Simulation summary

[r2SCAN] orthorhombic La3AuSi3 [Imm2, orthorhombic]: 3p orbital population per Si atom (occupied states) = 2.9, mean energy of the filled silicon 3p states measured from the Fermi level = -2.58 eV
[r2SCAN] hexagonal BaPt4Zn6 [P-6m2, hexagonal]: shortest Pt–Zn distance = 2.56 Å, shortest Ba–Zn distance = 3.32 Å
[r2SCAN] monoclinic NbPt8Zn2 [C2/m, monoclinic]: imaginary part of the interband dielectric function at 0.5 eV = 99, imaginary part of the interband dielectric function at 0.75 eV = 63, imaginary part of the interband dielectric function at 1 eV = 48, imaginary part of the interband dielectric function at 1.25 eV = 40, imaginary part of the interband dielectric function at 1.5 eV = 33, imaginary part of the interband dielectric function at 2 eV = 32
[r2SCAN] tetragonal Ti2MoNi9 [P4/mmm, tetragonal]: imaginary part of the interband dielectric function at 0.5 eV = 45, imaginary part of the interband dielectric function at 0.75 eV = 28, imaginary part of the interband dielectric function at 1 eV = 34, imaginary part of the interband dielectric function at 1.25 eV = 44, imaginary part of the interband dielectric function at 1.5 eV = 46, imaginary part of the interband dielectric function at 2 eV = 51